Simulation summary

Si0.5Ge0.5(100), with OH on each dimer's Si and H on its Ge, on alternate sides of the row, reaction O-H* + Ru(tmm)(CO)3 → O-Ru(CO)3(tmm·H)* (Ru(tmm)(CO)3 = tricarbonyl(trimethylenemethane)ruthenium), 1.22 nm² cell, gas at 10 Pa by transition-state theory on r2SCAN+rVV10 (remark: this method missed its lab check on sticking probabilities; a lower path may exist; one random arrangement of the alloy; the product can fall back, so it assumes a further step that takes 1 s; the saddle covers only part of the step; the saddle may be that of another motion) => log10 of the net rate per site in s⁻¹, ignoring competing reactions (150 °C) -7.1, log10 of the net rate per site in s⁻¹, ignoring competing reactions (250 °C) -8.3, log10 of the net rate per site in s⁻¹, ignoring competing reactions (350 °C) -9.3, log10 of the net rate per site in s⁻¹, ignoring competing reactions (450 °C) -10.0
bare Pt(111), reaction C4H9S* + H2 → BuSH + H* at a full inhibitor layer of butanethiol (bound by BuSH → C4H9S* + ½ H2; 5.4 per nm²), 1.67 nm² cell by RPBE//r2SCAN+rVV10 (remark: r2SCAN+rVV10 missed its lab check on layers' densities and losses; the reference surface relaxed to a lower form) => reaction energy (from the separated reactants to the adsorbed products) 0.94 eV, reaction energy (from the separated reactants to the separated products) -0.76 eV, desorption energy of the gaseous product -1.70 eV
amorphous SiO₂ after drying, with exposed, strained Si and a free OH coverage of 1.4 per nm², reaction O-H* + HfCl4 → O-HfCl3* + HCl, 1.45 nm² surface unit cell, gas-phase pressure of 10 Pa by transition-state theory on rev-vdW-DF2//r2SCAN+rVV10 (remark: this method missed its lab check on sticking probabilities; a lower path may exist; one patch of a glass that a learned potential made; the slab has a lower form; with estimated vibrations) => log10 of the rate constant of the reaction from the adsorbed state in s⁻¹ (250 °C) 5.9
amorphous HfO2 with 6.7 OH per nm², GaCl3 adsorbed, 1.19 nm² cell, gas at 10 Pa by transition-state theory on rev-vdW-DF2//r2SCAN+rVV10 (remark: not checked against measurements; includes a surface proton's move; one patch of a glass that a learned potential made) => log10 of the equilibrium fractional coverage by the intact molecule, ignoring reactions (250 °C) 0.0
bare TiN(100), reaction [C4H9S]* + TiCl4 → Cl* + [C4H9S]TiCl3* at a full inhibitor layer of butanethiol (bound by BuSH → C4H9S* + ½ H2; 5.6 per nm²), 1.78 nm² cell, gas at 10 Pa by transition-state theory on rev-vdW-DF2//r2SCAN+rVV10 (remark: not checked against measurements; a higher saddle may lie on the way; from a constrained structure, not a true saddle; the reference layer relaxed to a lower form; the top may be a constrained point on the way into the layer; the top of the way in, as none of the reaction's own was located; with estimated vibrations) => log10 of the rate constant of the reaction from the adsorbed state in s⁻¹ (250 °C) -17.2
OH-terminated wz-CoO(0001), 5.7 bridge-bonded OH per nm², a model for cobalt's native oxide, reaction Mo(PhEt)2 → Mo(PhEt)* + PhEt (Mo(PhEt)2 = bis(ethylbenzene)molybdenum), 1.40 nm² surface unit cell, gas-phase pressure of 10 Pa by transition-state theory on HSE06-D3(BJ)//r2SCAN+rVV10 (remark: not checked against measurements) => Arrhenius activation energy of desorption of the gaseous product (250 °C) 0.74 eV, log10 of the rate constant of desorption of the gaseous product in s⁻¹ (250 °C) 10.3
Ge(100)-(2×1) surface with two H per dimer (one on each atom) versus an amorphous SiO₂ surface with 4.1 OH sites per nm², initial uptake of SiHCl3 with no inhibitor, precursor pressure of 10 Pa by transition-state theory on r2SCAN+rVV10 (no better than guessing on published processes) (remark: this method missed its lab check on sticking probabilities; first steps on ideal surfaces, not a film's selectivity; one patch of a glass that a learned potential made; the limits are for a further step that takes 1 s or no time; the slab has a lower form; this approach missed its lab check on selectivity; uptake on SiO2 may be too low) => lower limit of log10 of the uptake rate on H-terminated Ge over that on SiO2 (400 °C) -7.3, lower limit of log10 of the uptake rate on H-terminated Ge over that on SiO2 (500 °C) -6.1, lower limit of log10 of the uptake rate on H-terminated Ge over that on SiO2 (600 °C) -5.1, upper limit of log10 of the uptake rate on H-terminated Ge over that on SiO2 (400 °C) -5.3, upper limit of log10 of the uptake rate on H-terminated Ge over that on SiO2 (500 °C) -4.3, upper limit of log10 of the uptake rate on H-terminated Ge over that on SiO2 (600 °C) -3.6
pristine Ru(0001), reaction C2H5S* → C2H5* + S* at a full inhibitor layer of diethyl disulfide (bound by Et2S2 → 2 C2H5S*; 2.5 per nm²), in-plane cell area 1.57 nm² by RPBE//r2SCAN+rVV10 (remark: r2SCAN+rVV10 missed its lab check on layers' densities and losses) => activation barrier 0.60 eV
pristine W(110), tris(cyclopentadienyl)lanthanum adsorbed on a full inhibitor layer of butanethiol (bound by BuSH → C4H9S* + ½ H2; 6.1 per nm²), in-plane cell area 1.48 nm² by rev-vdW-DF2//r2SCAN+rVV10 (remark: not checked against measurements) => molecular adsorption energy (negative if bound) -0.54 eV
amorphous Al₂O₃ with a surface F density of 7.2 nm⁻², reaction [C6H6N]H* + Ru(EtCp)2 → [C6H6N]Ru(EtCp)* + EtCpH (Ru(EtCp)2 = bis(ethylcyclopentadienyl)ruthenium) at a full inhibitor layer of aniline (bound by aniline → aniline*; 0.9 per nm²), 1.11 nm² surface unit cell, gas-phase pressure of 10 Pa by transition-state theory on r2SCAN+rVV10 (remark: not checked against measurements; one patch of a glass that a learned potential made; the separated products may be too high; the slab has a lower form; with estimated vibrations) => Arrhenius activation energy of desorption of the gaseous product (250 °C) 1.03 eV, log10 of the prefactor of desorption of the gaseous product in s⁻¹ (250 °C) 18.1, log10 of the rate constant of desorption of the gaseous product in s⁻¹ (250 °C) 8.1
amorphous Si3N4 with 4.3 NH2 and 4.3 NH per nm², carrying the product of N-H* + Ru(dmpd)2 → N-Ru(dmpd)* + Hdmpd, H2 adsorbed, 1.16 nm² cell by r2SCAN+rVV10 (remark: one patch of a glass that a learned potential made; the precursor's own reaction is doubtful; the slab has a lower form) => shortest distance from the molecule's H to the surface's Ru 1.79 Å, elongation of the molecule's most stretched H-H bond on adsorption 13 %, net Bader charge of the adsorbed molecule -0.04 e
Si(110), with one H on each top Si atom, reaction GeCl4 → GeCl3* + Cl* (opening one of the surface's Si-Si bonds), 1.25 nm² cell by r2SCAN+rVV10 (remark: this method missed its lab check on barriers; a lower path may exist; a structure isn't fully relaxed) => activation barrier (from the adsorbed state) 2.98 eV, transition-state energy (relative to the separated reactants) 2.67 eV
amorphous MoO₃ slab with a surface OH density of 4.1 per nm², modeling the native oxide on molybdenum, reaction [C2H5O]* + Ru(tmm)(CO)3 → [C2H5O]Ru(tmm)(CO)2* + CO (Ru(tmm)(CO)3 = tricarbonyl(trimethylenemethane)ruthenium) at a full inhibitor layer of ethanol (bound by EtOH + OH* → C2H5O* + H2O; 3.4 per nm²), less one molecule per cell,, in-plane cell area 1.46 nm² by optB88-vdW//r2SCAN+rVV10 (remark: not checked against measurements; from a constrained structure, not a true saddle; one patch of a glass that a learned potential made) => transition-state energy (relative to the separated reactants) 0.93 eV, activation barrier (from the adsorbed state) 1.84 eV
pristine Mo(110), Mo(CO)6 adsorbed on a full inhibitor layer of benzenethiol (bound by PhSH → C6H5S* + ½ H2; 2.0 per nm²), less one molecule per cell,, 1.54 nm² surface unit cell, gas-phase pressure of 10 Pa by transition-state theory on r2SCAN+rVV10 (remark: not checked against measurements; the adsorbed molecule has taken so much charge that it has all but reacted; with estimated vibrations) => log10 of the equilibrium fractional coverage by the intact molecule, ignoring reactions (250 °C) 0.0
AlN(0001), with NH2 on three in four of the top Al atoms and NH3 on the rest, carrying the product of N-H* + Ru(acac)3 → N-Ru(acac)2* + Hacac, reaction Ru(acac)2* + H2 → RuH(acac)* + Hacac, in-plane cell area 1.00 nm² by HSE06-D3(BJ)//r2SCAN+rVV10 (remark: not checked against measurements; the polar slab has an unscreened field; the precursor's own reaction is doubtful) => reaction energy (from the separated reactants to the separated products) 0.26 eV
model ruthenium native oxide, disordered RuO₂ on Ru(0001), OH density 3.8 per nm², reaction [C4H9S]* + MoCl5 → Cl* + [C4H9S]MoCl4 at a full inhibitor layer of butanethiol (bound by BuSH + OH* → C4H9S* + H2O; 3.8 per nm²), in-plane cell area 1.57 nm² by optB88-vdW//r2SCAN+rVV10 (remark: not checked against measurements; an unconfirmed saddle; its electronic state is in doubt; one patch of a glass that a learned potential made; the adsorbed precursor is ionized, so this holds only at about one per cell) => activation barrier (from the adsorbed state) 0.25 eV
amorphous WO3 with 4.1 OH per nm² (a model of tungsten's native oxide), carrying the product of O-H* + Mo(cht)(CO)3 → O-Mo(CO)3(cht·H)*, H2 adsorbed, in-plane cell area 1.46 nm² by r2SCAN+rVV10 (remark: one patch of a glass that a learned potential made; the precursor's own reaction is doubtful) => change in the cell's dipole moment on adsorption (positive if its positive end points outward) 0.00 e Å, zero-point correction to the adsorption energy 0.04 eV, harmonic entropy of adsorption (250 °C, 1 bar) -65 J/(mol K)
Cu2O(100) with 5.6 bridging OH per nm² (a model of copper's native oxide), carrying the product of Ru(cymene)(chd) → C16H21Ru* + H* (by C-H scission, and then H2O leaves to the gas, taking the surface's OH with it), reaction Ru(cymene)(C6H7)* + H2 → RuH(C6H7)(cymene·H)*, 1.43 nm² cell by rev-vdW-DF2//r2SCAN+rVV10 (remark: not checked against measurements; a lower path may exist; the precursor's own reaction is doubtful) => activation barrier (from the adsorbed state) 1.54 eV, transition-state energy (relative to the separated reactants) 1.44 eV
bare Cu(111), reaction Ru(tmm)(CO)3 → Ru(tmm)(CO)2* + CO* (Ru(tmm)(CO)3 = tricarbonyl(trimethylenemethane)ruthenium) at a full inhibitor layer of hexanethiol (bound by HexSH → C6H13S* + ½ H2; 6.1 per nm²), 1.48 nm² cell, gas at 10 Pa by transition-state theory on rev-vdW-DF2//r2SCAN+rVV10 (remark: not checked against measurements; a surface atom is drawn up, over an unknown barrier; from a constrained structure, not a true saddle; with estimated vibrations) => log10 of the rate constant of the reaction from the adsorbed state in s⁻¹ (250 °C) -72.0
bare Co(0001), reaction CoCp(CO)2 → Co(C5H5)(CO)* + CO* (CoCp(CO)2 = dicarbonyl(cyclopentadienyl)cobalt), 0.84 nm² cell by r2SCAN+rVV10 (remark: this method missed its lab check on barriers) => activation barrier (from the adsorbed state) 0.20 eV, transition-state energy (relative to the separated reactants) -2.52 eV
bare W-terminated (0001) surface of WC, reaction HfCp(NMe2)3 → C11H22HfN3* + H* (by C-H scission; HfCp(NMe2)3 = (cyclopentadienyl)tris(dimethylamido)hafnium), in-plane cell area 0.88 nm² by RPBE//r2SCAN+rVV10 (remark: r2SCAN+rVV10 missed its lab check on barriers; crowded by its periodic images) => activation barrier (from the adsorbed state) 0.62 eV, transition-state energy (relative to the separated reactants) 1.00 eV
amorphous Si2N2O with 1.7 NH2, 3.4 OH and 3.4 NH per nm², reaction N-H* + Hf(MeCp)2Me(OMe) → N-Hf(MeCp)2Me* + MeOH (Hf(MeCp)2Me(OMe) = methoxo(methyl)bis(methylcyclopentadienyl)hafnium), 1.18 nm² cell by HSE06-D3(BJ)//r2SCAN+rVV10 (remark: r2SCAN+rVV10 missed its lab check on barriers; its edge-sharing tetrahedra may be unusually reactive; one patch of a glass that a learned potential made; the slab has a lower form) => activation barrier (from the adsorbed state) 1.31 eV, transition-state energy (relative to the separated reactants) 0.02 eV